At the r²SCANh level, Br substituting for Te in NaLiTe (space group Pnma) (1 in 8) shows a calculated largest spacing between adjacent energy levels near the Fermi level of 2.764 eV and a calculated ε(lowest unoccupied) − ε(highest occupied) of 0.000 eV.
According to DD-r²SCANH, Fe substituting for Mg in LiNbO3-type MgTiO3 (space group R3c) (1 in 8) (remark: doubtful) has a calculated largest spacing between adjacent energy levels near the Fermi level of 2.657 eV. When undoped MgTiO3 (R-3) is measured, the band gap is 3.7 eV (298 K).